Calculated properties

α-quartz GeO<sub>2</sub> (space group P3<sub>1</sub>21, No. 152), Ge vacancy adjacent to interstitial H; HSE06 (remark: v_Ge–H_i(+1) can rearrange into a lower defect; v_Ge–H_i can rearrange into a lower defect); ε(+/0) − E<sub>v</sub> 2.29 eV; donor ionization energy (+/0) 3.17 eV
Ca(OH)Cl (space group P6<sub>3</sub>mc, No. 186), Li replacing Ca; r²SCAN with HSE06 band edges; ε(+/-) − E<sub>v</sub> 1.16 eV; E<sub>c</sub> − ε(+/-) 5.73 eV
CaY<sub>2</sub>O<sub>4</sub> (space group Cmcm, No. 63), Y vacancy; HSE06; ε(2-/3-) − E<sub>v</sub> 1.51 eV; E<sub>c</sub> − ε(2-/3-) 3.22 eV
zinc blende Si<sub>0.5</sub>Ge<sub>0.5</sub> (space group F-43m, No. 216), C replacing Si adjacent to a Ge vacancy, chemically ordered alloy; HSE06 (remark: C_Si–v_Ge(-1) can rearrange into a lower defect; C_Si–v_Ge(-2) can rearrange into a lower defect); ε(-/2-) − E<sub>v</sub> 0.83 eV; E<sub>c</sub> − ε(-/2-) 0.26 eV
Mg4Nb2O9 (space group P-3c1), Dy on Mg's site, site 4d at 1/3 2/3 0.31; HSE06 (remark: further charges may be stable; 4f levels left out); ε(+/0) − E<sub>v</sub> 4.56 eV; donor ionization energy (+/0) 0.71 eV
Ruddlesden–Popper Ba<sub>3</sub>Zr<sub>2</sub>O<sub>7</sub>, N replacing O, on the 8g position, fractional coordinates 0, 0.5, 0.1; HSE06; ε(3+/2+) − E<sub>v</sub> 1.13 eV; E<sub>c</sub> − ε(3+/2+) 3.56 eV; acceptor ionization energy (0/-) 1.92 eV; E<sub>c</sub> − ε(0/-) 2.77 eV
Ca<sub>2</sub>NbN<sub>3</sub> (space group C2/c, No. 15), N vacancy, on the 8f position with (x, y, z) = (0.14, 0.44, 0.06); DD-RSH-CAM (remark: further charges may be stable); ε(3+/2+) − E<sub>v</sub> 0.77 eV; E<sub>c</sub> − ε(3+/2+) 1.73 eV; ε(2+/+) − E<sub>v</sub> 1.46 eV; E<sub>c</sub> − ε(2+/+) 1.04 eV
ZnBeTe<sub>2</sub> (space group Pmn2<sub>1</sub>, No. 31), Li replacing Be; r²SCAN+rVV10 with HSE06 band edges; acceptor ionization energy (0/-) 0.06 eV; E<sub>c</sub> − ε(0/-) 2.51 eV
rock salt PbSe (space group Fm-3m, No. 225), native Pb interstitial; r²SCAN+rVV10 with HSE06 band edges (remark: further charges may be stable); ε(2+/+) − E<sub>v</sub> 0.72 eV; E<sub>c</sub> − ε(2+/+) 0.00 eV; ε(+/0) − E<sub>v</sub> 0.72 eV; donor ionization energy (+/0) 0.00 eV
wurtzite GaN, Li replacing Ga adjacent to interstitial F; r2SCAN (remark: Li_Ga–F_i(0) can rearrange into a lower defect; Li_Ga–F_i can rearrange into a lower defect); acceptor ionization energy (0/-) 0.53 eV
C-type Sc<sub>2</sub>O<sub>3</sub>, Zr replacing Sc adjacent to an O vacancy; HSE06; ε(3+/2+) − E<sub>v</sub> 3.01 eV; E<sub>c</sub> − ε(3+/2+) 2.69 eV; ε(2+/+) − E<sub>v</sub> 3.67 eV; E<sub>c</sub> − ε(2+/+) 2.02 eV; ε(+/0) − E<sub>v</sub> 4.88 eV; donor ionization energy (+/0) 0.82 eV
RbTi<sub>2</sub>Br<sub>9</sub> (space group P2/c, No. 13), native Ti interstitial; r²SCAN+rVV10 with HSE06 band edges (remark: further charges may be stable); ε(3+/2+) − E<sub>v</sub> 0.93 eV; E<sub>c</sub> − ε(3+/2+) 1.77 eV; ε(2+/+) − E<sub>v</sub> 1.47 eV; E<sub>c</sub> − ε(2+/+) 1.22 eV; ε(+/0) − E<sub>v</sub> 1.88 eV; donor ionization energy (+/0) 0.82 eV
MgGa<sub>2</sub>SiAs<sub>4</sub> (space group I-42m, No. 121), Mg vacancy; HSE06; ε(-/2-) − E<sub>v</sub> 0.70 eV; E<sub>c</sub> − ε(-/2-) 0.85 eV
RTP (RbTiO(PO<sub>4</sub>)), Nb replacing Ti, Wyckoff position 4a (0.13, 0.5, 0.57); r²SCAN with HSE06 band edges; ε(+/0) − E<sub>v</sub> 3.98 eV; donor ionization energy (+/0) 0.81 eV
La2CuGaSe5 (space group Cmc21), La vacancy, site 4a at 0 0.13 0.38; r²SCAN+rVV10 with HSE06 band edges; ε(2-/3-) − E<sub>v</sub> 0.74 eV; E<sub>c</sub> − ε(2-/3-) 0.66 eV
cassiterite (SnO<sub>2</sub>), F replacing O; DD-RSH-CAM (remark: further charges may be stable); ε(+/0) − E<sub>v</sub> 4.11 eV; donor ionization energy (+/0) 0.03 eV
HfO<sub>2</sub> (space group Pca2<sub>1</sub>, No. 29), Sr replacing Hf adjacent to Ta replacing Hf; PBE0 (remark: some electrons of Sr_Hf–Ta_Hf(-4) may be the host's own); ε(2-/4-) − E<sub>v</sub> 5.84 eV
BaPd(SO<sub>4</sub>)<sub>2</sub> (space group C2/m, No. 12), Pd vacancy; r²SCAN with HSE06 band edges (remark: further charges may be stable); ε(-/2-) − E<sub>v</sub> 2.71 eV; E<sub>c</sub> − ε(-/2-) 0.62 eV
Ti<sub>2</sub>Ir<sub>2</sub>BiAs (space group Pm, No. 6), Bi vacancy, Wyckoff position 1a (0.49, 0, 0.01); r²SCAN with HSE06 band edges; ε(+/0) − E<sub>v</sub> 0.43 eV; donor ionization energy (+/0) 0.81 eV; acceptor ionization energy (0/-) 0.61 eV; E<sub>c</sub> − ε(0/-) 0.64 eV; ε(-/2-) − E<sub>v</sub> 0.78 eV; E<sub>c</sub> − ε(-/2-) 0.46 eV
Hf<sub>2</sub>(CN<sub>2</sub>)N<sub>2</sub> (space group P-3m1, No. 164), native N interstitial; HSE06 (remark: further charges may be stable); ε(2-/3-) − E<sub>v</sub> 2.59 eV; E<sub>c</sub> − ε(2-/3-) 0.95 eV
CaF<sub>2</sub> (space group Fm-3m, No. 225), O replacing F adjacent to a Ca vacancy; PBE0 (remark: O_F–v_Ca(+1) can rearrange into a lower defect; the host may rearrange around O_F–v_Ca(+1); O_F–v_Ca can rearrange into a lower defect); ε(2+/+) − E<sub>v</sub> 1.08 eV
BiMgVO5 (space group P21/c), Sn on Bi's site; HSE06 (remark: further charges may be stable); ε(+/-) − E<sub>v</sub> 2.46 eV; E<sub>c</sub> − ε(+/-) 1.93 eV
1T-HfS2 (space group P-3m1), interstitial Hf; r²SCAN+rVV10 with HSE06 band edges (remark: further charges may be stable); ε(4+/3+) − E<sub>v</sub> 1.73 eV; E<sub>c</sub> − ε(4+/3+) 0.13 eV
Ba<sub>2</sub>ScO<sub>3</sub>F (space group I4mm, No. 107), antisite Sc on the Ba sublattice, Wyckoff position 2a (0, 0, 0.28); HSE06; ε(+/0) − E<sub>v</sub> 4.13 eV; donor ionization energy (+/0) 0.91 eV